Computed values

Q: What does PBEsol give for Cs2SN2 (R-3m, No. 166)?
A: The elastic tensor component C13 is 8.20 GPa, the elastic tensor component C33 is 37.99 GPa, the elastic tensor component C44 is 9.52 GPa, the Poisson's ratio (Voigt–Reuss–Hill average) is 0.259, the aggregate compressional wave velocity VP is 2.786 km/s and the transverse sound velocity vt of the polycrystalline aggregate is 1.589 km/s.

Task: estimate the SevenNet-0 (machine-learned potential) result for ErCoSi (P4/nmm).
Answer: G_Hill 28.51 GPa, E_Hill 75.27 GPa, elastic tensor component C11 129.5 GPa, elastic tensor component C12 49.55 GPa, elastic tensor component C13 52.20 GPa and elastic tensor component C33 79.06 GPa

Q: What does r²SCAN+rVV10+SOC give for Mg2Hg5S7 (R3m, No. 160)?
A: The formation enthalpy is -0.68 eV/atom.

Q: What does BEEF-vdW give for KLaSn2O6 (Imm2, No. 44)?
A: The CBM effective mass is 0.41 m₀.